Relaxed structures from a DFT study of the aqueous equilibrium [Ca(C2H3O2)(H2O)6]⁺ ⇌ [Ca(C2H3O2)(OH)(H2O)4] + H2O + H⁺; ligand, in any protonation state: acetate

They can include metastable forms and fragments. Learned potentials proposed many of the starting structures.

A dissolved species (2 C, 1 Ca, 12 H and 7 O atoms, singlet), relaxed in B3LYP-D4 in a continuum of water:
22
pbc="F F F"
Ca 0.248 -0.584 0.173
O -1.443 0.358 -1.336
C -1.248 1.544 -0.926
C -2.006 2.687 -1.562
O -0.401 1.787 -0.011
H -2.978 2.353 -1.948
H -2.138 3.517 -0.854
H -1.411 3.059 -2.414
O 1.989 -0.346 -1.471
O -1.424 -0.725 1.903
O -0.114 -2.694 -0.675
O 1.249 -2.568 1.464
O 1.86 0.495 1.622
H 2.58 0.421 -1.521
H 1.893 -0.658 -2.385
H -1.872 0.058 2.26
H -1.357 -1.343 2.648
H -0.955 -3.165 -0.745
H 2.178 -2.807 1.337
H 0.749 -2.919 0.65
H 2.576 0.081 2.126
H 2.025 1.449 1.665

A dissolved species (2 C, 1 Ca, 14 H and 8 O atoms, singlet), relaxed in B3LYP-D4 in a continuum of water:
25
pbc="F F F"
Ca 0.164 -0.591 0.536
O 0.423 0.674 -1.424
C -0.213 1.706 -1.801
C 0.183 2.361 -3.107
O -1.144 2.23 -1.115
H 0.882 3.183 -2.878
H -0.693 2.799 -3.607
H 0.691 1.652 -3.774
O 2.013 -1.99 -0.082
O -2.183 -0.109 -0.035
O -0.385 -2.773 -0.561
O 2.189 -0.546 2.028
O -0.044 1.695 1.386
O -0.799 -1.561 2.516
H 2.602 -1.809 -0.827
H 2.21 -1.03 2.867
H -0.498 -1.366 3.417
H -2.08 0.799 -0.405
H 0.622 -2.771 -0.497
H -0.543 1.903 2.191
H -1.736 -1.794 2.601
H 2.415 -1.215 1.307
H -0.691 -3.537 -0.05
H -2.847 -0.03 0.667
H -0.537 2.12 0.647

A dissolved species (2 C, 1 Ca, 10 H and 6 O atoms, singlet), relaxed in B3LYP-D4 in a continuum of water:
19
pbc="F F F"
Ca -0.387 0.893 0.103
O -0.249 -0.761 -1.666
C 0.435 -1.57 -0.962
C 0.826 -2.905 -1.556
O 0.773 -1.279 0.227
H 1.212 -2.766 -2.576
H 1.571 -3.42 -0.936
H -0.076 -3.535 -1.629
O 1.779 1.762 -0.458
O -2.23 -0.285 1.094
O -1.546 2.532 -0.693
O 0.163 1.516 2.359
H -2.06 3.203 -1.156
H -2.167 -1.12 1.582
H 2 2.699 -0.568
H 0.87 2.126 2.621
H -0.447 1.488 3.112
H 2.617 1.321 -0.246
H -3.082 0.102 1.348

A dissolved species (2 C, 1 Ca, 12 H and 7 O atoms, singlet), relaxed in B3LYP-D4 in a continuum of water:
22
pbc="F F F"
Ca 0.313 0.367 -0.084
O -0.669 -1.025 1.657
C -1.345 -1.703 0.822
C -2.274 -2.788 1.316
O -1.275 -1.457 -0.423
H -2.357 -3.599 0.579
H -1.943 -3.183 2.286
H -3.276 -2.347 1.448
O 2.162 2.061 -0.577
O 0.274 1.868 1.789
O 1.045 -0.406 -2.395
O 2.442 -0.499 -0.198
O -1.338 1.788 -1.084
H 3.017 -1.099 0.293
H -0.324 1.785 2.548
H 1.368 0.241 -3.04
H 2.643 1.193 -0.471
H -1.31 2.757 -1.092
H 0.568 2.791 1.786
H -1.874 1.538 -1.853
H 1.828 -0.622 -1.816
H 2.324 2.339 -1.491

A dissolved species with 12 outer waters (2 C, 1 Ca, 38 H and 20 O atoms, singlet), relaxed in B3LYP-D4 in a continuum of water:
61
pbc="F F F"
Ca 0.837 0.355 -0.288
O 1.402 1.533 -2.235
C 0.867 2.572 -2.72
C 1.475 3.216 -3.945
O -0.174 3.107 -2.216
H 1.742 4.259 -3.713
H 0.725 3.246 -4.751
H 2.365 2.675 -4.289
O 2.744 -1.112 -0.287
O -1.444 0.945 -1.082
O 0.55 -1.803 -1.508
O 2.422 0.671 1.638
O 0.416 2.667 0.538
O -0.531 -0.614 1.404
H 3.597 -1.028 -0.735
H 2.077 0.412 2.526
H -0.766 0.141 1.994
H -1.243 1.793 -1.54
H 1.521 -1.792 -1.276
H 1.263 3.1 0.803
H -1.397 -0.988 1.098
H 2.833 -0.118 1.204
H 0.209 -2.594 -1.017
H -2.095 1.15 -0.373
H 0.114 3.12 -0.276
O -1.753 -3.881 2.003
H -1.024 -3.505 2.552
H -2.102 -4.639 2.496
O 1.192 0.144 4.063
H 0.959 -0.798 3.929
H 0.376 0.63 3.845
O -1.284 5.337 -3.295
H -0.876 4.522 -2.904
H -2.035 5.537 -2.718
O 0.059 -4.107 -0.133
H 0.893 -3.938 0.365
H -0.64 -4.112 0.556
O 0.433 -2.496 3.063
H 1.197 -2.844 2.549
H 0.069 -1.804 2.453
O -0.816 -2.252 -3.815
H -0.183 -2.119 -3.067
H -0.776 -3.2 -4.012
O -2.799 -1.296 -2.05
H -2.33 -0.458 -1.838
H -2.205 -1.741 -2.694
O -1.108 1.735 2.718
H -2.002 1.655 2.323
H -0.597 2.217 2.031
O -3.278 1.067 1.049
H -3.343 0.089 1.05
H -4.183 1.391 0.928
O 2.956 3.324 1.336
H 3.057 3.76 2.195
H 2.947 2.356 1.533
O 2.356 -3.241 1.183
H 3.172 -3.751 1.293
H 2.595 -2.432 0.614
O -2.905 -1.703 0.676
H -2.67 -2.571 1.07
H -2.861 -1.788 -0.306

A dissolved species with 12 outer waters (2 C, 1 Ca, 36 H and 19 O atoms, singlet), relaxed in B3LYP-D4 in a continuum of water:
58
pbc="F F F"
Ca -0.488 -0.803 0.002
O -1.601 -2.428 1.628
C -2.645 -2.485 0.914
C -3.889 -3.172 1.422
O -2.663 -1.951 -0.242
H -4.169 -3.978 0.727
H -3.742 -3.584 2.428
H -4.72 -2.449 1.434
O 1.296 0.861 -0.284
O -0.765 0.573 1.987
O -0.291 -1.384 -2.356
O 1.361 -2.187 0.26
O -1.815 1.073 -0.971
H 1.277 -3.023 0.74
H -1.233 0.169 2.758
H -0.398 -0.622 -2.963
H 2.12 0.489 0.106
H -1.802 1.856 -0.372
H -1.143 1.465 1.824
H -2.763 0.808 -1.055
H 0.602 -1.761 -2.525
H 1.527 1.135 -1.208
O 1.842 1.695 -2.814
H 2.456 0.98 -3.119
H 0.959 1.506 -3.207
O 2.247 -2.421 -2.143
H 1.954 -2.411 -1.158
H 2.46 -3.339 -2.364
O -4.333 -0.02 -1.078
H -4.667 -0.201 -1.969
H -3.871 -0.851 -0.798
O -0.753 1.125 -3.471
H -1.343 1.46 -4.162
H -1.22 1.257 -2.607
O 3.554 -0.358 -3.352
H 3.121 -1.14 -2.924
H 3.672 -0.609 -4.28
O 0.861 -1.24 5.003
H 1.271 -0.576 4.389
H 0.993 -0.878 5.892
O 1.769 0.589 3.187
H 0.909 0.67 2.716
H 2.372 0.183 2.523
O -1.506 3.022 0.938
H -0.589 3.379 0.786
H -2.065 3.771 1.19
O 3.167 -0.584 1.104
H 4.063 -0.847 0.852
H 2.528 -1.329 0.802
O 1.1 3.51 0.527
H 1.372 3.922 -0.325
H 1.211 2.546 0.351
O -1.733 -1.022 3.999
H -0.854 -1.138 4.43
H -1.743 -1.684 3.272
O 1.92 4.329 -2.021
H 2.001 3.41 -2.372
H 2.819 4.691 -2.052

A dissolved species with 12 outer waters (2 C, 1 Ca, 40 H and 21 O atoms, singlet), relaxed in B3LYP-D4 in a continuum of water:
64
pbc="F F F"
Ca 0.803 0.131 -0.738
O 0.669 1.263 -2.811
C -0.268 1.784 -3.473
C 0.05 2.615 -4.696
O -1.5 1.644 -3.16
H -0.382 3.621 -4.574
H -0.431 2.16 -5.576
H 1.131 2.694 -4.865
O 2.958 -0.529 -0.511
O -1.529 0.889 -0.601
O 3.066 -3.131 0
O 3.478 -0.387 2.028
O 1.27 2.317 0.196
O 0.153 -0.799 1.406
H 3.714 -0.233 -1.036
H 3.016 -1.172 2.365
H 0.777 -1.407 1.862
H -1.623 1.23 -1.532
H 3.055 -2.158 -0.256
H 1.726 2.273 1.073
H -0.714 -1.275 1.443
H 3.312 -0.416 1.019
H 2.779 -3.121 0.934
H -1.539 1.683 -0.01
H 0.426 2.775 0.391
O 0.07 -1.75 -1.965
H -0.79 -1.683 -2.44
H 0.184 -2.681 -1.646
O -2.204 -2.195 1.565
H -2.709 -1.999 2.369
H -2.747 -1.848 0.81
O 0.718 -4.185 -0.955
H 1.606 -3.851 -0.669
H 0.238 -4.311 -0.107
O -3.397 -1.025 -0.561
H -2.792 -0.235 -0.499
H -4.294 -0.683 -0.43
O -0.464 -4.291 1.582
H -0.826 -5.095 1.982
H -1.194 -3.625 1.588
O -0.437 1.336 3.092
H -0.816 1 3.917
H -0.27 0.539 2.533
O 1.687 -2.864 2.511
H 1.855 -2.994 3.457
H 0.941 -3.474 2.286
O -1.296 3.05 1.042
H -1.275 2.597 1.91
H -2.181 3.466 0.905
O -2.34 -1.111 -3.195
H -2.86 -1.162 -2.364
H -2.097 -0.163 -3.26
O 2.299 1.989 2.724
H 1.394 1.784 3.041
H 2.716 1.107 2.552
O 6.166 -0.448 2.568
H 6.32 0.294 3.171
H 5.194 -0.424 2.385
O -3.642 4.126 0.148
H -4.423 3.587 0.342
H -3.465 3.984 -0.815
O -3.012 3.841 -2.516
H -2.491 3.055 -2.811
H -3.764 3.889 -3.125
